## CoGaNi2 in F-43m, no. 216
r²SCAN results
theoretical bandgap: 0.00 eV

## Cu2GaIn3 in P-4m2, no. 115
r²SCAN results
mass density: 7.621 g/cm^3
nearest-neighbor distance averaged over all atoms: 2.662 Å
unit-cell parameter a: 4.366 Å
c-axis length: 6.187 Å
average nearest-neighbor distance at the 4-coordinate In site: 2.690 Å

## Br4ClILa2 in Amm2, no. 38, at a pressure of 4 GPa
HSE06+BSE results
remark: doubtful
Eb (lowest direct exciton): 0.527 eV
n(589 nm) with excitonic effects: 2.299

## AuNi3 in Pm-3m, no. 221
DFT-LDA results
lowest q = 0 optical phonon frequency ν_opt (minus sign if imaginary): 144.7 cm^-1